| Formula | Space group | Functional | DOS within ~0.2 eV of EF [states/eV per atom] | Average vF [10⁵ m/s] |
|---|---|---|---|---|
| HfMoCN | R3m, No. 160 | LAK | 0.373 | 5.371 |